Simulation summary

1. W3MoSe4S4 in P-6m2: r²SCAN with spin–orbit coupling (remark: The undoped crystal's own electrons and holes change the coefficient by 10 μV/K or more up to 10¹⁹ per cm³ at 900 K, and the second set's often at heavier doping and lower temperature too. Those values hang on the gap, and on giving electrons and holes the same relaxation time. r2SCAN usually makes a gap too narrow. HSE06 gives these bands a gap of 0.96 eV) undoped conductivity over relaxation time (600 K) 0.0053 ×10¹⁸ per Ω m s, undoped conductivity over relaxation time (900 K) 0.093 ×10¹⁸ per Ω m s
2. saltonseaite (K3NaMnCl6) in R-3c: r²SCAN+U+rVV10 and HSE06 electronic permittivity 2.54, ionic permittivity 3.16, refractive index 1.59, birefringence 0.000, reflectance below the gap 0.052, electronic polarisability 22.9 Å³ per formula unit
3. CaAs₂O₆ in P6₃/mcm, #193, at 300 K: r2SCAN median speed (heat carriers along the best direction) 3.3 km/s, median lifetime (heat carriers along the best direction) 14 ps
4. Ba₂P₇I in P2₁/m, #11: r²SCAN and r²SCAN+rVV10 highest polar longitudinal frequency 472 cm-1
5. Bi2Se3 in P21/m: r²SCAN with spin–orbit coupling (remark: The undoped crystal's own electrons and holes change the coefficient by 10 μV/K or more up to 10¹⁹ per cm³ at 600 K and up to 10²⁰ at 900 K, and the second set's often at heavier doping and lower temperature too. Those values, of which some even have their sign reversed, hang on the gap, and on giving electrons and holes the same relaxation time. r2SCAN usually makes a gap too narrow. HSE06 gives these bands a gap of 0.62 eV) undoped Seebeck coefficient with scattering by density of states (300 K) -750 μV/K, undoped Seebeck coefficient with scattering by density of states (600 K) -366 μV/K, undoped Seebeck coefficient with scattering by density of states (900 K) -244 μV/K
6. Er₃CuSiS₇ in P6₃, #173: r2SCAN largest shear thickness coupling k2 23.4 %, largest clamped film e31f 1.68 C/m², largest harvesting figure 15.4 GPa
7. Sb8Se9S3 in P-1, holes: r²SCAN with spin–orbit coupling (remark: The undoped crystal's own electrons and holes change the coefficient by 10 μV/K or more up to 10¹⁸ per cm³ at 900 K, and the second set's often at heavier doping and lower temperature too. Those values hang on the gap, and on giving electrons and holes the same relaxation time. r2SCAN usually makes a gap too narrow. In the DFT code and without spin-orbit coupling, HSE06 gives these bands a gap of 1.48 eV) Seebeck coefficient at 900 K (doping 1e+18 per cm³) 458 μV/K, Seebeck coefficient at 900 K (doping 1e+19 per cm³) 510 μV/K, Seebeck coefficient at 900 K (doping 1e+20 per cm³) 316 μV/K, Seebeck coefficient at 900 K (doping 1e+21 per cm³) 128 μV/K
8. SrP₂ in P2₁/c, #14: r2SCAN highest mode slope 10.1 cm-1/GPa, highest mode Gruneisen parameter 0.98, least Gruneisen parameter of modes from 50 cm-1 -3.7, bulk modulus 41 GPa
9. La₂GeMoO₈ in I-4, #82, p-type conduction: r²SCAN with spin–orbit coupling (remark: The holes are so heavy that they may hop rather than move in bands, which the calculation assumes) Seebeck coefficient at 300 K (doping 1e+18 per cm³) 782 μV/K, Seebeck coefficient at 300 K (doping 1e+19 per cm³) 583 μV/K, Seebeck coefficient at 300 K (doping 1e+20 per cm³) 385 μV/K, Seebeck coefficient at 300 K (doping 1e+21 per cm³) 190 μV/K
10. BaPd3Zn2 in P6/mmm: r2SCAN plasma energy 4.9 eV, root mean square Fermi speed 0.78 ×10⁶ m/s, states of both spins at Fermi level 0.29 per eV per atom, electron phonon coupling lambda 0.22, transport electron phonon coupling 0.21, phonon energy below which half of the transport coupling lies 11 meV
11. MgMn2Si4O12 in C2: r²SCAN+U and HSE06 elastic constant (C11) 234 GPa, elastic constant (C12) 97.8 GPa, elastic constant (C13) 82.8 GPa, elastic constant (C22) 213 GPa, elastic constant (C23) 81.5 GPa, elastic constant (C33) 275 GPa
12. CsCrV₂O₇ in P2/c, #13, at 600 K: r²SCAN+U median speed (heat carriers along the worst direction) 1.6 km/s, median lifetime (heat carriers along the worst direction) 9.6 ps